formula; space group; system; functional; remark; result
tetragonal AuPd₂In₂; I4mm, tetragonal; lattice parameters set to AuCu₂In₂ values; HSE06; -; DOS within ~0.2 eV of EF 0.308 states/eV per atom
monoclinic ZrW₂MoSi₄; C2/m, monoclinic; -; PBEsol; -; DOS within ~0.2 eV of EF 0.584 states/eV per atom
orthorhombic Ta₇V; Pmmm, orthorhombic; -; LDA; -; DOS within ~0.2 eV of EF 1.432 states/eV per atom
LaIrFeB2; I-4m2; -; r2SCAN; -; DOS within ~0.2 eV of EF 0.372 states/eV per atom
cubic HgIn₇; Fm-3m, cubic; -; AM05; -; DOS within ~0.2 eV of EF 0.386 states/eV per atom
PuSi; Pnma; -; PBEsol; -; "DOS within ~0.2 eV of EF 3.241 states/eV per atom; spin polarisation in the vicinity of the Fermi level 85.36 %; highest spin moment of any atom 4.932 Bohr magnetons"
tetragonal Fe₃Ni₅; P4/mmm, tetragonal; lattice parameters set to Pt₃Ni₅ values; r2SCAN; -; "DOS within ~0.2 eV of EF 0.826 states/eV per atom; spin polarisation in the vicinity of the Fermi level -69.82 %; highest spin moment of any atom 3.311 Bohr magnetons"
La3Li2Ga2; C2/m; -; HSE06; -; DOS within ~0.2 eV of EF 0.794 states/eV per atom
tetragonal RhNiCu₃Al₅; P4mm, tetragonal; (100) plane strained biaxially by -2%; r2SCAN; -; "DOS within ~0.2 eV of EF 0.265 states/eV per atom; E_strain 4.709 meV atom⁻¹; average in-plane stress (σxx + σyy)/2 (tensile > 0) -2.917 GPa"
tetragonal SrLaRu₂Ge₂; P4mm, tetragonal; -; HSE06; -; DOS within ~0.2 eV of EF 0.583 states/eV per atom
Mo2C; P-31m; -; GAM; -; DOS within ~0.2 eV of EF 0.658 states/eV per atom
orthorhombic Sc₃ZnC; Cmcm, orthorhombic; -; HSE06; -; DOS within ~0.2 eV of EF 0.766 states/eV per atom
hexagonal Ti₄InN₂S; P-6m2, hexagonal; (11-20) plane strained biaxially by -2.4%; HSE06; -; "DOS within ~0.2 eV of EF 0.379 states/eV per atom; E_strain 18.21 meV atom⁻¹; average in-plane stress (σxx + σyy)/2 (tensile > 0) -9.701 GPa"
monoclinic Zr₂Ta₂Ge₃; C2/m, monoclinic; -; LDA; -; DOS within ~0.2 eV of EF 0.431 states/eV per atom
monoclinic MgRhSi₂; P2₁/m, monoclinic; -; PBEsol; -; "DOS within ~0.2 eV of EF 0.331 states/eV per atom; isotropic shear modulus μ (Hill approximation) 34.29 GPa; Young's modulus (Voigt–Reuss–Hill average) 93.48 GPa; Poisson's ratio νH in the Hill approximation 0.363; longitudinal wave velocity of the polycrystalline aggregate 5.760 km/s; polycrystalline transverse sound velocity 2.672 km/s"
orthorhombic WPt₅Pd₂; Fmmm, orthorhombic; -; r2SCAN; -; DOS within ~0.2 eV of EF 0.809 states/eV per atom
monoclinic CdSn₂HgSe₄; P2/m, monoclinic; lattice parameters set to MgSn₂HgSe₄ values; HSE06; -; DOS within ~0.2 eV of EF 0.169 states/eV per atom
tetragonal TaPd₆Zn; P4/mmm, tetragonal; at p = 12 GPa; MS-B86bl; doubtful; DOS within ~0.2 eV of EF 0.418 states/eV per atom
alpha-tungsten monoboride; I4₁/amd, tetragonal; (110) plane strained biaxially by +1%; r2SCAN+rVV10; -; DOS within ~0.2 eV of EF 0.288 states/eV per atom
tetragonal Ti₃FeRh₂; P4/mmm, tetragonal; -; r2SCAN; -; DOS within ~0.2 eV of EF 0.815 states/eV per atom
orthorhombic Pt₅Cu; Amm2, orthorhombic; -; HSE06; -; DOS within ~0.2 eV of EF 0.826 states/eV per atom
orthorhombic Ir₅Au; Cmmm, orthorhombic; -; PBEsol; -; DOS within ~0.2 eV of EF 1.258 states/eV per atom
hexagonal Hf₃Ni₃Ge₂Si; P-62m, hexagonal; (10-10) plane strained biaxially by +3.6%; LDA; -; DOS within ~0.2 eV of EF 0.507 states/eV per atom
tetragonal Al₅MoRh₄; P4/mmm, tetragonal; lattice parameters set to Ti₅MoRh₄ values; LDA (VWN); -; "DOS within ~0.2 eV of EF 0.702 states/eV per atom; spin polarisation in the vicinity of the Fermi level 0.62 %; highest spin moment of any atom 0.216 Bohr magnetons"
CrOs3; Pmmn; -; MS-B86bl; -; DOS within ~0.2 eV of EF 0.758 states/eV per atom
tetragonal ScTiPd₆; P4/mmm, tetragonal; +2% (001) biaxial strain, out-of-plane dimension fixed; PBEsol; doubtful; DOS within ~0.2 eV of EF 0.535 states/eV per atom
tetragonal bismuth dioxide; I4₁/amd, tetragonal; -; PBEsol; -; "DOS within ~0.2 eV of EF 0.251 states/eV per atom; isotropic shear modulus μ (Hill approximation) 19.70 GPa; Young's modulus (Voigt–Reuss–Hill average) 55.84 GPa; ΔE relative to C2/c 66.43 meV atom⁻¹; Poisson's ratio νH in the Hill approximation 0.417"
orthorhombic IrCo₂NiSi₄; Pmmm, orthorhombic; -; MVS; -; DOS within ~0.2 eV of EF 0.484 states/eV per atom
rhombohedral ZnMn₂CrO₆; R3, rhombohedral; -; TM; -; "DOS within ~0.2 eV of EF 0.235 states/eV per atom; spin polarisation in the vicinity of the Fermi level 99.87 %; highest spin moment of any atom 3.210 Bohr magnetons"
tetragonal AuZn₂Pb; P4/mmm, tetragonal; lattice parameters set to AuZn₂Ga values; HSE06; -; "DOS within ~0.2 eV of EF 0.234 states/eV per atom; average Fermi velocity 13.35 10⁵ m/s"
orthorhombic GaIn₃N₄; Imm2, orthorhombic; -; PBEsol; -; DOS within ~0.2 eV of EF 0.039 states/eV per atom
Ba4Ga3Pb; Pmm2; on the lattice of Ba4Ga3Ge; LDA; -; DOS within ~0.2 eV of EF 1.067 states/eV per atom